Q: What does HSE give for Ac3Ni2MnO9 [No. 164]?
A: The calculated bandgap E_g for a single spin orientation is 4.35 eV.